formula  case  theory  remark  P-Sb bond length (4 nearest Sb atoms) [Å]
GaSb  P_Ga defect, neutral charge state  PBEsol  rough, as its electronic state depends on the k-points  2.67